V_O containing one H in amorphous In_1Ga_4Zn_1O_x, Ga-bound H in charge state +1, bond length 1.60 Å, min. H···O separation 2.78 Å by r2SCAN (remark: a learned potential made the glass; this method's wavenumbers just missed their lab check) => highest harmonic wavenumber of H 1716 cm-1, Bader charge of H -0.45 e
H_i in amorphous InGaZnO$_4$ with a low mass density of 5.53 g/cm³, independent structural model 5 with 168 atoms by HSE06 (relaxed in HSE06) (remark: a learned potential made the glass; not checked against measurements; the RPA puts such levels lower in energy) => transition level below conduction band (+1/-1, between each charge's most stable site, counting only the hydride at -1) -0.64 eV, transition level below conduction band (+1/-1, between each charge's most stable site) -0.36 eV
rutile TiO2 with 2 Al for Ti and 1 O vacancy in 8 formula units, lowest arrangement found, (101) film strained 50% of the way to the lattice of MoO2, space group P1, the ideal rutile cell's axes by PBEsol (remark: not checked against measurements; undoped rutile TiO2 comes out much too soft; includes local shifts around the defects) => mean polar displacement of Ti along a 0.060 Å, mean polar displacement of Ti along b 0.061 Å, mean polar displacement of Ti along c 0.046 Å
titanium silicide (Ti$_5$Si$_3$) (space group P6$_3$/mcm), Ta-on-Si substitution by optB86b-vdW on r2SCAN geometries (remark: not checked against measurements) => solution energy (against bulk Ta and bulk Si) 3.47 eV
SiH2(NHtBu)2 adsorbed on fluorinated monoclinic ZrO2(-111), with 18.0 F per nm², coverage 0.75 per nm², intact by rev-vdW-DF2//r2SCAN+rVV10 (remark: not checked against measurements; the surface is metastable, as it has a lower form; a bond of the surface opens) => adsorption energy (negative if bound) -0.92 eV
Ge-I, substitutional N dopant adjacent to interstitial H, at the measured lattice, charge 0, C3v symmetry, local vibrational mode: the 3rd highest of 4 by r2SCAN => harmonic wavenumber 428 cm-1, harmonic wavenumber (64-site cell, one k-point) 431 cm-1, harmonic wavenumber (D in place of the defect's H) 415 cm-1, harmonic wavenumber (¹⁵N in place of ¹⁴N at the defect's N) 416 cm-1
the reaction CH2C(O)CHCCH* → CH2CCHCCH* + O* on Mo(110) by RPBE//rev-vdW-DF2 => activation barrier from the adsorbed reactant 0.84 eV
hydroxylated anatase TiO$_2$(001) slab with 4.7 terminally bound OH per nm² of surface, surface Ti atom (bonded to 5 O, and to O of the adsorbate; 1.5 Å below the adsorbate-free surface's top heavy atom) beside the adsorbed product of the step O-Ti(OiPr)3* + H2O → O-Ti(OH)(OiPr)2* + iPrOH (earlier: Ti(OiPr)4 binds at O-H and loses OiPr as iPrOH), adsorbed at a surface density of 0.78 × 10¹⁴ per cm² by r2SCAN+rVV10 (remark: the real surface's full reconstruction is left out; the product may have lower forms) => shortest bond length Ti-O 1.79 Å, longest bond length Ti-O 2.13 Å, bond length Ti-O (to the adsorbate) 1.97 Å
gaseous PhCHO, name: benzaldehyde by B2GP-PLYP-D3(BJ)//ωB97X-D3(BJ) => vertical ionization energy 9.71 eV, adiabatic ionization energy 9.46 eV, adiabatic electron affinity 0.27 eV
α-AlF$_3$(01$\bar{1}$2) at its fivefold-coordinated site, ligand transfer F* + AlCl(CH3)2 → CH3* + AlFCl(CH3), which hands CH3 to a top Al atom (originally bonded to 5 F), in-plane supercell area: 1.92 nm2 by transition-state theory on rev-vdW-DF2//r2SCAN+rVV10 (remark: r2SCAN+rVV10 missed its lab check on barriers; a higher saddle may lie on the way; the products lie above the transition state; the saddle may be that of another motion) => log10 of the rate constant of crossing the barrier in s⁻¹ (from the adsorbed state, 150 °C) 2.4, log10 of the rate constant of crossing the barrier in s⁻¹ (from the adsorbed state, 250 °C) 4.1, log10 of the rate constant of crossing the barrier in s⁻¹ (from the adsorbed state, 350 °C) 5.2
(2×2)-O/Ru(0001) (0.25 ML, hcp hollow), Cl atom (in Cl3MoO; bonded to Mo, and to Ru of the surface; one of 2 alike) of reacted MoOCl4 (split into Cl3MoO (on O and Ru) and Cl (on Ru)), adsorbed at a surface density of 0.99 × 10¹⁴ per cm² by r2SCAN ΔSCF on r2SCAN+rVV10 geometries (remark: its lab check passed, but had no case like this; other products may be lower) => core-level Cl 2p3/2 binding energy (from the Fermi level, calibrated to one measured line) 198.25 eV
pair of neutral As and Cs atoms in vacuum, lowest-energy state found, with respect to the isolated atoms by scalar-relativistic CCSD(T) (remark: not checked against measurements) => interaction energy (2.2 Å apart) 1.872 eV, interaction energy (2.4 Å apart) 0.718 eV, interaction energy (2.6 Å apart) -0.072 eV, interaction energy (2.8 Å apart) -0.635 eV